compound; symmetry; case; theory; result
orthorhombic ordered Mg0.5Zn0.5O (0 1 0) surface; Cmmm; 7.9 Å thick; DFT-PBE; surface energy 3.0 J m-2
cubic HgY; Pm-3m; neutral mercury-site vacancy, simulation box of 32 atoms; DFT-r2SCAN; "avg. 1NN radial relaxation around the defect (+ outward, − inward) -0.037 Å; maximum change in position of a host atom 0.073 Å"